First-principles data

amorphous SiO2 with 4.1 OH per nm², reaction OH* + Hacac → acac* + H2O (Hacac = acetylacetone (enol)), 1.45 nm² cell / rev-vdW-DF2//r2SCAN+rVV10 (remark: not checked against measurements; one patch of a glass that a learned potential made; the slab has a lower form) / energy of the adsorbed products relative to the separated reactants 0.08 eV / overall reaction energy, separated reactants to separated products 0.45 eV / desorption energy of the gaseous by-product 0.36 eV
bare Mo(110), reaction [C6H5N]H* + Mo(NtBu)2(NMe2)2 → [C6H5N]Mo(NtBu)2(NMe2)* + HNMe2 (Mo(NtBu)2(NMe2)2 = bis(tert-butylimido)bis(dimethylamido)molybdenum) at a full inhibitor layer of aniline (bound by aniline → C6H6N* + ½ H2; 2.6 per nm²), 1.54 nm² cell / rev-vdW-DF2//r2SCAN+rVV10 (remark: not checked against measurements) / energy of the adsorbed products relative to the separated reactants 0.52 eV / overall reaction energy, separated reactants to separated products -0.34 eV
H-passivated Si(100)-2×1 with each dimer atom bonded to one H, reaction Si-H* + AcOH → Si-OAc* + H2 (AcOH = acetic acid), surface cell area 1.18 nm² / optB88-vdW//r2SCAN+rVV10 (remark: not checked against measurements) / energy of the adsorbed products relative to the separated reactants -0.91 eV / overall reaction energy, separated reactants to separated products -0.84 eV / desorption energy of the gaseous by-product 0.08 eV
the reaction ZnCl* → Zn* + Cl* on Rh(111) / rev-vdW-DF2 (remark: this method puts whole depositions too far uphill) / energy change of the surface reaction, each species adsorbed on its own -0.24 eV